{"compound": "a-HfO₂ slab with 6.7 surface OH per nm²", "system": "reaction O-H* + HfCl4 → O-HfCl3* + HCl at a full inhibitor layer of benzotriazole (bound by benzotriazole + OH* → C6H4N3* + H2O; 4.2 per nm²), less one molecule per cell,, 1.19 nm² cell, gas at 10 Pa", "method": "transition-state theory on HSE06-D3(BJ)//r2SCAN+rVV10", "remark": "not checked against measurements; an unconfirmed saddle; one patch of a glass that a learned potential made; with estimated vibrations", "log10(r_net / s⁻¹) per site at 150 °C, competing reactions neglected": 0.5, "log10(r_net / s⁻¹) per site at 250 °C, competing reactions neglected": 0.0, "log10(r_net / s⁻¹) per site at 350 °C, competing reactions neglected": -0.2}
{"compound": "clean TiN (100) facet", "system": "reaction RuO4 → RuO3* + O* at a full inhibitor layer of methanesulfonic acid (bound by MeSO3H → CH3SO3* + ½ H2; 5.6 per nm²), 1.78 nm² cell, gas at 10 Pa", "method": "transition-state theory on optB88-vdW//r2SCAN+rVV10", "remark": "not checked against measurements; from a constrained structure, not a true saddle; its electronic state is in doubt; the adsorbed precursor is ionized, so this holds only at about one per cell; the final products' energy is unknown; with estimated vibrations", "log10(r_net / s⁻¹) per site at 150 °C, competing reactions neglected": -43.6, "log10(r_net / s⁻¹) per site at 250 °C, competing reactions neglected": -35.4, "log10(r_net / s⁻¹) per site at 350 °C, competing reactions neglected": -29.8}
{"compound": "a-SiO₂ slab with 4.1 surface OH per nm²", "system": "reaction C6H6O3P* + H* → PhPO3H2 at a full inhibitor layer of phenylphosphonic acid (bound by PhPO3H2 + OH* → PC6H6O3* + H2O; 3.4 per nm²), 1.45 nm² cell", "method": "ωB97M-V//r2SCAN+rVV10", "remark": "r2SCAN+rVV10 missed its lab check on layers' densities and losses; one patch of a glass that a learned potential made; the slab has a lower form", "ΔE_rxn (adsorbed products) [eV]": 2.17, "reaction energy including product desorption [eV]": 3.69, "energy required to desorb the gaseous product [eV]": 1.53}